{"formula": "L10 AlMn", "case": "iridium on the manganese site (IrMn), on 1 of 16 sublattice sites", "xc": "PBEsol+DMFT", "largest lasting moment of a d shell in the paramagnet [μB]": 2.645, "largest instantaneous moment of a d shell [μB]": 3.001}
{"formula": "Hg5ZnCd2S2Te6", "sg": "Cm, no. 8", "xc": "SevenNet-0 (machine-learned potential)", "energy of formation [eV/atom]": -0.30}